First-principles data

[DFT-r2SCAN] KNa2BiO4 (I-42m): hole mass (harmonic mean over directions) = 1.576 m_e
[DFT-r2SCAN] Y2PdZnO6 (R-3): hole mass (harmonic mean over directions) = 1.732 m_e, shear modulus (Hill average) = 44.39 GPa, Young's modulus (Hill average) = 118.9 GPa, elastic constant C11 = 260.4 GPa, elastic constant C12 = 159.5 GPa
[DFT-r2SCAN] LaBiO2Se (I4mm): hole mass (harmonic mean over directions) = 1.103 m_e
[optB86b-vdW] Ag4Au4Se3S (Cm): hole mass (harmonic mean over directions) = 0.380 m_e
[r²SCAN+D3(BJ)-ATM] ScInWO6 (P-31c) (remark: doubtful): hole mass (harmonic mean over directions) = 1.987 m_e
[DFT-r2SCAN] Mg2HfTiO6 (R3) (remark: doubtful): hole mass (harmonic mean over directions) = 2.756 m_e
[OFR2] NaIn2GaCl4 (P2/m): hole mass (harmonic mean over directions) = 0.312 m_e
[DFT-r2SCAN] K2NaLiTe2 (P-4m2) (remark: doubtful): hole mass (harmonic mean over directions) = 0.773 m_e
[r²SCAN+rVV10] GaZrCN (R3m) (remark: doubtful): hole mass (harmonic mean over directions) = 0.304 m_e
[DFT (LDA)] Zn2SnSiP4 (I-4): hole mass (harmonic mean over directions) = 0.228 m_e
[DFT-PBEsol] K2Ca2IBr5 (Amm2) (remark: doubtful): hole mass (harmonic mean over directions) = 1.281 m_e
[DFT-PBEsol] SrLiAs (P-6m2): hole mass (harmonic mean over directions) = 0.505 m_e, shear modulus (Hill average) = 28.96 GPa, Young's modulus (Hill average) = 70.28 GPa, elastic constant C11 = 95.17 GPa, elastic constant C12 = 23.75 GPa
[r²SCAN+D3(BJ)] Hg4TeSe3 (Pm) (remark: doubtful): hole mass (harmonic mean over directions) = 0.147 m_e
[DFT-PBEsol] Be2SnSiP4 (I-4): hole mass (harmonic mean over directions) = 0.258 m_e, shear modulus (Hill average) = 58.55 GPa, Young's modulus (Hill average) = 143.4 GPa, elastic constant C11 = 145.1 GPa, elastic constant C12 = 58.24 GPa
[TASK] In3Al2As3P2 (R3m): hole mass (harmonic mean over directions) = 0.239 m_e
[DFT-r2SCAN] Sr3As2P (P-62m): hole mass (harmonic mean over directions) = 0.595 m_e, highest zone-centre vibration of the computed cell = 400.4 cm⁻¹